Computed values

Zn$_2$Pd$_8$Sb(110) surface (C2/m), 11.6 Å film | optPBE-vdW (remark: doubtful: it includes the strain energy of another functional's geometry) | surface energy per unit area: 1.48 J/m²
Ga$_2$Hf(100) surface (Cmmm), 7.9 Å film | TM (remark: doubtful: it includes the strain energy of another functional's geometry) | surface energy per unit area: 1.97 J/m²
InCsBr$_3$(001) surface (P$\bar{1}$), 8.7 Å film | DFT (PBEsol) | surface energy per unit area: 0.08 J/m²
Ni$_2$RhTe$_6$(11$\bar{2}$0) surface (P$\bar{3}$1m), 10.1 Å film | hybrid DFT (HSE06) (remark: doubtful: it includes the strain energy of another functional's geometry) | surface energy per unit area: 0.58 J/m²
CoY$_3$Te(010) surface (P2$_1$/m), 9.7 Å film | DFT (PBEsol) | surface energy per unit area: 1.20 J/m²
CaAuCuGe2 (I-4m2), (100) surface, 10.6 Å film | HSE03 (remark: doubtful: it includes the strain energy of another functional's geometry) | surface energy per unit area: 0.97 J/m²
PbSnSTe (P21/m), (010) surface, 6.5 Å film | PET-MAD-S 1.6 (machine-learned potential) | surface energy per unit area: 0.41 J/m²
MoRh (P4/mmm), (110) surface, 11.5 Å film | MS0 (remark: doubtful: it includes the strain energy of another functional's geometry) | surface energy per unit area: 3.17 J/m²